Task: estimate the LDA result for PbGeO3 (space group Cm).
Answer: mean distance from Ge to its 4 nearest neighbours 1.830 Å

Task: estimate the PBEsol result for ordered Sn0.25Ge0.75O2 (space group C2, monoclinic).
Answer: mean distance from Ge to its 4 nearest neighbours 1.759 Å

Q: What does PBE give for Sn2GeC2Si7 (space group Cm)?
A: The mean distance from Ge to its 4 nearest neighbours is 2.413 Å and the mean distance from C to its 4 nearest neighbours is 2.102 Å.

Q: What does PBE give for ordered Ge0.5Si0.5O2 (space group C2, monoclinic)?
A: The mean distance from Ge to its 4 nearest neighbours is 1.773 Å.

Q: What does PBEsol give for ordered Ge1.5Si1.5N4 (space group Pm, monoclinic)?
A: The mean distance from Ge to its 4 nearest neighbours is 1.829 Å.

Q: What does r²SCAN give for HfGeSn4N8 (space group Pm)?
A: The mean distance from Ge to its 4 nearest neighbours is 1.910 Å and the mean distance from Hf to its 4 nearest neighbours is 2.016 Å.

Task: estimate the PBE+D3(BJ) result for C2Ge3O4Si (space group C2, monoclinic).
Answer: mean distance from Ge to its 4 nearest neighbours 1.881 Å and mean distance from Si to its 4 nearest neighbours 1.766 Å

Task: estimate the PBE result for C10GeSi8Sn (space group P1, triclinic).
Answer: mean distance from Ge to its 4 nearest neighbours 1.993 Å

Task: estimate the PBE result for Ge2O6Ti (space group C2, monoclinic).
Answer: mean distance from Ge to its 4 nearest neighbours 1.766 Å and mean distance from Ti to its 4 nearest neighbours 1.821 Å

Q: What does PBE give for GeHfNbO8Zr (space group P222, orthorhombic)?
A: The mean distance from Ge to its 4 nearest neighbours is 1.802 Å.

Q: What does PBEsol give for GeHfN8Si4 (space group Pm, monoclinic)?
A: The mean distance from Ge to its 4 nearest neighbours is 1.879 Å and the mean distance from Hf to its 4 nearest neighbours is 1.994 Å.

Q: What does PBEsol give for Ge2Si9Sn (space group Cm, monoclinic)?
A: The mean distance from Ge to its 4 nearest neighbours is 2.386 Å and the mean distance from Sn to its 4 nearest neighbours is 2.544 Å.